DFT results

stannite-type Ag₂ZnGeS₄ (101)
functional: r2SCAN
surface formation energy: 0.46 J/m2

Ba-Zn compound BaZn₅ (P6/mmm), (213̄0)-oriented surface
functional: r2SCAN
surface formation energy: 0.70 J/m2

strontium aluminum oxide (Sr₃Al₂O₆) (R3c), (011̄2)-oriented surface
functional: r2SCAN
surface formation energy: 1.21 J/m2

lithium silver bismuth antimonide (Li₄Ag₂BiSb) (P4̄m2), (201)-oriented surface
functional: r²SCAN+rVV10
surface formation energy: 0.65 J/m2

cation-ordered orthorhombic ZnTiN₂ (210)
functional: r2SCAN
surface formation energy: 1.81 J/m2

calcium cobalt hydride (CaCoH₃) (Pm3̄m), (210)-oriented surface
functional: r2SCAN
surface formation energy: 1.32 J/m2

strontium hafnium sulfide (SrHfS₃) (R3̄), (112̄0)-oriented surface
functional: r2SCAN
surface formation energy: 0.54 J/m2

CsI₂Cl₅ (100) (P1̄)
functional: r²SCAN+rVV10
remark: perhaps lowered by a distortion
surface formation energy: 0.18 J/m2

Au₆SnGe₃Si₆P₁₂ (112̄0) (R3m)
functional: r2SCAN
surface formation energy: 0.85 J/m2

Li-Au-Sn compound LiAu₂Sn (Fm3̄m), (111)-oriented surface
functional: r2SCAN
surface formation energy: 0.60 J/m2

titanium tantalum boride (TiTaB₂) (Pmmm), (110)-oriented surface
functional: r2SCAN
surface formation energy: 3.17 J/m2

zirconium beryllium boride (Zr₂BeB₃) (P6/mmm), (202̄1)-oriented surface
functional: r2SCAN
surface formation energy: 2.77 J/m2